Calculated properties

SnPb2SiGe4 (space group Amm2) | PET-MAD-S 1.6 (machine-learned potential) | V/N 28.4 Å^3/atom
InScN2 (space group Cm, no. 8) | HSE06 hybrid DFT | calculated bandgap 2.62 eV
NbSiC2 (space group P3m1), (11-20) surface, 8.0 Å film | DFT (PBE) | density of states within about 0.2 eV of the Fermi energy 0.342 states/eV per atom
SnPbBa6O2 (space group P4/mmm, no. 123) | DFT (PBE) (remark: doubtful: it includes the strain energy of another functional's geometry) | E_form -1.36 eV/atom